Computed values

## Cd6Ag2Ga in P-3m1
revTPSS results
DOS near E_F (about ±0.2 eV): 0.291 states/eV per atom

## MnCr2PbSe6 in R3
BLYP results
DOS near E_F (about ±0.2 eV): 0.312 states/eV per atom
spin polarisation near the Fermi level: 94.64 %
largest atomic spin magnetic moment: 3.377 μB

## CoCu3Al6 in P3m1
HSEsol results
DOS near E_F (about ±0.2 eV): 0.141 states/eV per atom

## Nb3V5Pt in Imm2
optPBE-vdW results
DOS near E_F (about ±0.2 eV): 0.996 states/eV per atom